DFT results

At the RPBE//r²SCAN+rVV10 level, the reaction HI(g) → I(surface) + 1/2 H2(g) on initially clean Cu(111) after adsorption of 13.7 I atoms per nm² (A = 0.66 nm² per surface cell) (remark: r2SCAN+rVV10 missed its lab check; a rebuilt layer, which a real surface needn't reach; r2SCAN+rVV10's magnetism here may be an artefact) shows an average reaction energy from zero to this coverage of -0.46 eV.

According to binary-encounter-Bethe (BEB) theory on Hartree-Fock orbitals with an ωB97M-V threshold, gaseous YCp3 (name: tris(cyclopentadienyl)yttrium) (remark: not checked against measurements; Hartree-Fock's electronic state may differ from DFT's) has an electron-impact ionisation rate coefficient for Maxwellian electrons at kT = 2 eV of 2.1e-15 m³/s, an electron-impact ionisation rate coefficient for Maxwellian electrons at kT = 3 eV of 1.2e-14 m³/s, an electron-impact ionisation rate coefficient for Maxwellian electrons at kT = 5 eV of 6.2e-14 m³/s and an electron-impact ionisation rate coefficient for Maxwellian electrons at kT = 10 eV of 2.8e-13 m³/s.